Bi2Mg3Cl12 [P312]
functional: HSE06
computed direct gap Eg^dir: 4.69 eV